Computed values

Bi2Se3O10(100) [C2/c]/YN(100) [Fm-3m] interface by r2SCAN+rVV10 with HSE06 band edges -> valence band offset of the film with respect to the substrate -2.62 eV, conduction band offset of the film with respect to the substrate 1.01 eV
SrCN2(01-12) [R-3m]/CuGaSe2(101) [I-42d] interface, fit 3 by r2SCAN+rVV10 with HSE06 band edges -> valence band offset of the film with respect to the substrate -0.620 eV, conduction band offset of the film with respect to the substrate 2.42 eV
MoO3(100) [Pnma]/Cs2S(100) [Pnma] interface by r2SCAN+rVV10 with HSE06 band edges -> valence band offset of the film with respect to the substrate -1.79 eV, conduction band offset of the film with respect to the substrate -1.80 eV
Ca3BiN(100) [Pm-3m]/Mg2SiO4(010) [Pnma] interface by r2SCAN+rVV10 with HSE06 band edges -> valence band offset of the film with respect to the substrate 4.45 eV, conduction band offset of the film with respect to the substrate -1.63 eV